GGA-PBEsol predicts that a Mg dopant on a Li site (site 2 of 2) in Li₂CaPbCl₆ (lithium calcium lead chloride) (R3, rhombohedral) (1 in 8) has a total magnetic moment per cell of 1 μ_B and a largest on-site spin moment of 0.308 μ_B.
r2SCAN+rVV10+SOC gives Hf₂ZrNbS₈ (hafnium zirconium niobium sulfide) (Pm, monoclinic) an average volume per atom of 22 Å^3/atom.
GGA-PBEsol gives an Ag dopant on a Hg site in CuHgF₅ (copper mercury fluoride) (C2/m, monoclinic) (1 in 4) a D(E) averaged from about 0.4 eV below to about 0.4 eV above E_F of 0.243 states/eV per atom, a spin polarization near E_F of 3.23 %, a total magnetic moment per cell of 0.944 μ_B and a largest on-site spin moment of 0.818 μ_B.
GGA-PBEsol gives an As dopant on a Co site (6-fold site) in Hf₄Co₇Ge₆ (hafnium cobalt germanide) (Im3̄m, cubic) (1 in 14) a D(E) averaged from about 0.4 eV below to about 0.4 eV above E_F of 0.651 states/eV per atom, a spin polarization near E_F of 2.54 %, a total magnetic moment per cell of 0.937 μ_B and a largest on-site spin moment of 0.159 μ_B.
MS-B86bl gives the (100) face of CaScTaIr₂ intermetallic (I4̄m2, tetragonal) (6.5 Å film) a workfunction of 3.6 eV.
r²SCAN predicts that the (110) face of MgLa₂Al intermetallic (Fm3̄m, cubic) (5.4 Å film) has a D(E) averaged from about 0.2 eV below to about 0.2 eV above E_F of 1.439 states/eV per atom.
LDA gives the (110) face of AuNiSb (gold nickel antimonide) (F4̄3m, cubic) (10.6 Å film) (remark: doubtful: it includes the strain energy of another functional's geometry) a surface energy σ of 1.2 J m-2.
GGA-PBEsol predicts that the (110) face of CsBr₂ (cesium bromide) (I4/mmm, tetragonal) (10.3 Å film) has a calculated band gap of 2.1 eV.
HSE gives neutral Al on the As site (next to 4 Al) in InAl₄P₂As₃ (I4̄m2, tetragonal) (30-atom cell, from the pure elements) (remark: doubtful: it includes the strain energy of another functional's geometry) an energy of formation of 4.3 eV.
HSE06+BSE predicts that a sheet of Cu2CrSe4 (I-42m) (1 layer) has a lowest direct exciton binding energy of 0.769 eV and a lowest bright exciton energy of 1.010 eV.
GGA-PBEsol predicts that Ta₃V₄Sn intermetallic (P4/mmm, tetragonal) has a D(E) averaged from about 0.4 eV below to about 0.4 eV above E_F of 1.163 states/eV per atom.
PET-MAD-S 1.6 (machine-learned potential) gives HfPt₇ intermetallic (Fmmm, orthorhombic) an average volume per atom of 16 Å^3/atom.